| Crystal | Symmetry | Functional | Result | measured |
|---|---|---|---|---|
| As2Cl4 | P-1 | rev-vdW-DF2 | theoretical density 2.83 g/cm^3; E_compound − E_competing phases 45 meV/atom | - |
| tetragonal Ti4Cd3 intermetallic | I4/mmm, #139 | r2SCAN | theoretical density 6.78 g/cm^3; E_compound − E_competing phases 2 meV/atom; atomisation energy per atom 3.21 eV per atom; D(EF) 0.58 per eV per atom | - |
| orthorhombic TaMnAl intermetallic | Cmcm, #63 | r2SCAN | theoretical density 9.73 g/cm^3; E_compound − E_competing phases -26 meV/atom; atomisation energy per atom 5.24 eV per atom; D(EF) 0.59 per eV per atom | - |
| WPt2 | Immm | r2SCAN | theoretical density 20.95 g/cm^3; E_compound − E_competing phases -75 meV/atom; atomisation energy per atom 6.79 eV per atom; D(EF) 0.55 per eV per atom | - |
| orthorhombic Ca3V2O7 (calcium vanadium oxide) | Cmc21, #36 | r2SCAN+U | theoretical density 4.00 g/cm^3 | - |
| Li2Mn4N3 | P21/c | r2SCAN | theoretical density 4.71 g/cm^3; E_compound − E_competing phases 39 meV/atom; atomisation energy per atom 3.91 eV per atom; D(EF) 0.28 per eV per atom | - |
| tetragonal FeCr2O4 | - | r2SCAN+U | theoretical density 5.02 g/cm^3; E_compound − E_competing phases -50 meV/atom | FeCr2O4 (spinel, Fd-3m): density 5.054 g/cm³ (X-ray) |
| tetragonal Cd5TeSe4 | I-4, #82 | r2SCAN+rVV10 | theoretical density 5.65 g/cm^3; E_compound − E_competing phases 5 meV/atom; atomisation energy per atom 2.68 eV per atom | - |
| YIn2Pb | P4/mmm | revTPSS | theoretical density 8.67 g/cm^3; D(EF) 0.43 per eV per atom | - |
| CaNi3Al2 | P6/mmm | r2SCAN+rVV10 | theoretical density 5.07 g/cm^3; E_compound − E_competing phases 16 meV/atom; atomisation energy per atom 4.53 eV per atom; D(EF) 0.41 per eV per atom | - |
| trigonal Hf2N2S | P-3m1, #164 | r2SCAN | theoretical density 9.73 g/cm^3; E_compound − E_competing phases 15 meV/atom; atomisation energy per atom 7.03 eV per atom | - |
| Ti3VO8 | C222 | r2SCAN+U | theoretical density 3.90 g/cm^3; E_compound − E_competing phases 109 meV/atom | - |
| Co2GeP | Pmn21 | r2SCAN | theoretical density 7.68 g/cm^3; E_compound − E_competing phases 35 meV/atom; atomisation energy per atom 4.52 eV per atom; D(EF) 0.20 per eV per atom | - |
| ramsdellite MnO2 | - | r2SCAN | theoretical density 4.87 g/cm^3; E_compound − E_competing phases 10 meV/atom; atomisation energy per atom 4.97 eV per atom | density 4.87 g/cm³ (ramsdellite, X-ray density); MnO2 (phase not stated): cohesive energy 1299.1 kJ/mol (enthalpy of atomisation at 298 K) |
| rhombohedral RbK2Ag3Sb2 (rubidium potassium silver antimonide) | R-3m, #166 | r2SCAN+rVV10 | theoretical density 4.93 g/cm^3; E_compound − E_competing phases -14 meV/atom; atomisation energy per atom 2.63 eV per atom | - |
| orthorhombic FeB2 (iron boride) | Pnma, #62 | PBEsol | theoretical density 6.10 g/cm^3; E_compound − E_competing phases -68 meV/atom | - |